First-principles data

Ag2ZnPbTe4 (I-42m), at 1 GPa
functional: r²SCAN+SOC
density of states within about 0.2 eV of the Fermi level: 0.240 states/eV per atom

trigonal MgPd3Pt2 (P-3m1, #164), lattice fixed to that of MgPd3Ag2
functional: HSE
density of states within about 0.2 eV of the Fermi level: 0.571 states/eV per atom

Zr7In (Fm-3m)
functional: HSE
density of states within about 0.2 eV of the Fermi level: 1.009 states/eV per atom

orthorhombic MoNi (Pmma, #51), lattice fixed to that of MoPt
functional: WC
density of states within about 0.2 eV of the Fermi level: 1.095 states/eV per atom
mean Fermi velocity: 2.704 10⁵ m/s

rhombohedral TiNb2Si2C5 (R3m, #160)
functional: GGA-PBEsol
density of states within about 0.2 eV of the Fermi level: 0.400 states/eV per atom
shear modulus (Hill average): 62.19 GPa
Young's modulus (Hill average): 168.6 GPa
elastic constant C11: 340.8 GPa
elastic constant C12: 126.2 GPa
elastic constant C13: 126.9 GPa

rhombohedral PbGe8C (R3m, #160)
functional: HISS
remark: doubtful
density of states within about 0.2 eV of the Fermi level: 0.081 states/eV per atom

orthorhombic TiIrCu (Cmcm, #63)
functional: GGA-PBEsol
density of states within about 0.2 eV of the Fermi level: 0.726 states/eV per atom

orthorhombic Ta2Al3Sn (Fmmm, #69)
functional: HSE
density of states within about 0.2 eV of the Fermi level: 0.204 states/eV per atom

hexagonal Hf3CN2 (P-62m, #189)
functional: TM
density of states within about 0.2 eV of the Fermi level: 0.694 states/eV per atom

hexagonal Cr3N (P6322, #182), -4.5% biaxial strain parallel to (0001)
functional: HSE
density of states within about 0.2 eV of the Fermi level: 0.543 states/eV per atom
energy relative to the unstrained cell: 70.29 meV/atom
mean in-plane stress, positive in tension: -27.07 GPa

GaAlNSb (P-4m2)
functional: LDA
density of states within about 0.2 eV of the Fermi level: 0.340 states/eV per atom

rhombohedral CdGaAsTe (R3m, #160)
functional: GGA-PBEsol
density of states within about 0.2 eV of the Fermi level: 0.051 states/eV per atom

LaMn2SbAs (Cmcm)
functional: r²SCAN
density of states within about 0.2 eV of the Fermi level: 0.562 states/eV per atom
spin polarisation near the Fermi level: -34.04 %
largest spin moment on one atom: 4.109 μB

tetragonal TiRhAl5 (P4/mmm, #123)
functional: HSE
density of states within about 0.2 eV of the Fermi level: 0.283 states/eV per atom
shear modulus (Hill average): 72.95 GPa
Young's modulus (Hill average): 183.2 GPa
elastic constant C11: 233.7 GPa
elastic constant C12: 58.47 GPa
elastic constant C13: 75.24 GPa

rhombohedral Sr2Rh3Sn (R-3m, #166)
functional: WC
density of states within about 0.2 eV of the Fermi level: 0.596 states/eV per atom

In5NAs3Sb (R3m), at 1 GPa
functional: HSE
density of states within about 0.2 eV of the Fermi level: 0.071 states/eV per atom